- Mo4VN4 in #87: PET-OMat-S (machine-learned potential) (remark: without LO-TO splitting) highest zone-center phonon frequency 551 cm⁻¹
- GeO2 in P21/c: rev-vdW-DF2 mean electron effective mass 0.51 electron masses
- VPt2Al4 in #166, uniaxially strained by +3% along [1-100]: HSE (remark: not the ground state) net magnetic moment 0.00 μB per atom
- Hf4Si2CN in P-3m1: r2SCAN+D3(BJ)-ATM volume 15.0 Å³ per atom
- SnS2, nanosheet, biaxial in-plane strain ε = -1.2%: HSE06@PBE computed band gap 2.41 eV
- CaC2-II in C2/c: PET-OMat-S (machine-learned potential) formation energy -0.08 eV per atom [experiment: CaC2 (tetragonal, I4/mmm): formation enthalpy -14.1 kcal/mol]
- RbICl2 in #194: r²SCAN hole mass (harmonic mean over directions) 2.233 m_e
- ordered Cd0.125Zn0.875 in #225: DFT-LDA volume 14.0 Å³ per atom
- Fe6GaCd in #123: LAK computed band gap 0.00 eV
- Pb2Cd2SnSe5 in #2, P-1 configuration, 50% heteroatomic pairs: SG4 (remark: doubtful: it includes the strain energy of another functional's geometry) formation energy -0.48 eV per atom
- Mo2Cr2C3 in #12: r²SCAN lattice constant a 10.08 Å, lattice constant b 3.023 Å, lattice constant c 5.082 Å, density 7.438 g/cm³, mean distance to the nearest neighbour 1.996 Å, β of the conventional cell 106.9 °
- MnCoAl2 in #123: GGA-PBEsol net magnetic moment 0.37 μB per atom
- BaMgS2 in Pmmn: DFT-LDA mean electron effective mass 0.46 electron masses
- ordered K2LiAl0.5Ga0.5P2 in #23: HSE (remark: doubtful) hole mass (harmonic mean over directions) 1.696 m_e
- Sr4CrFeO6 in C2/m: r²SCAN lattice constant a 5.274 Å, lattice constant b 12.96 Å, lattice constant c 5.273 Å, density 5.133 g/cm³, mean distance to the nearest neighbour 2.163 Å, β of the conventional cell 95.65 °
- ordered Hf0.5Ti0.5N in #59, constrained to the HfZrN2 lattice: GGA-PBEsol density of states within about 0.2 eV of the Fermi level 0.399 states/eV per atom
- CaGeO3 wollastonite in P-1: GGA-PBEsol (remark: doubtful) hole mass (harmonic mean over directions) 4.391 m_e
- Ca2WSeO8 in #13, +2.25% axial strain along [100] at fixed cross-section: GGA-PBEsol hole mass (harmonic mean over directions) 2.319 m_e, energy relative to the unstrained cell 2.288 meV/atom, uniaxial stress, positive in tension 2.994 GPa
- TaCo2In in #123: HSE net magnetic moment 0.57 μB per atom
- BaVF6 in R-3m: SevenNet-l3i5 (machine-learned potential) shear modulus (Hill average) 16.64 GPa, Young's modulus (Hill average) 44.91 GPa, elastic constant C11 79.23 GPa, elastic constant C12 41.39 GPa, elastic constant C13 28.17 GPa, elastic constant C33 93.01 GPa
- AuCu2GaS4 in I-42m, +2% biaxial strain in the (001) plane: optB88-vdW density of states within about 0.2 eV of the Fermi level 0.646 states/eV per atom
- Ag13In3 in #38, +2% axial strain along [100] at fixed cross-section: r2SCAN+SOC density of states within about 0.4 eV of the Fermi level 0.285 states/eV per atom
- Zr2HfWN4 in #12: GGA-PBEsol volume 11.2 Å³ per atom
- VCo5Ga6 in #71: SOGGA net magnetic moment 0.26 μB per atom